Simulation summary

formula & space group & functional & formation energy per atom [eV per atom] \\
\hline
rhombohedral Na3Sc3CrTe8 & #166 & r2SCAN+rVV10 & -1.16 \\
monoclinic AgZnPO4 & #4 & DFT-r2SCAN & -1.79 \\